Simulation summary

crystal; case; method; energy of formation [eV]
C15 V2Ta; neutral H interstitial defect (H(i)), V-rich case, periodic cell with 24 atoms; GGA-PBEsol; -0.81